crystal & system & theory & length of the breaking Ta–H bond [angstrom] & Mayer bond order of the breaking Ta–H bond & length of the breaking H–N bond [angstrom] & Mayer bond order of the breaking H–N bond & length of the developing tantalum–nitrogen bond [angstrom] & Mayer bond order of the forming Ta-N bond \\
\hline
transition state of the gas-phase protolysis TaH3Cp2 + N2H4 → TaH2(NH2NH)Cp2 + H2 & on the singlet surface & ωB97X-D3(BJ) & 2.33 & 0.80 & 1.05 & 0.82 & 2.28 & 0.52 \\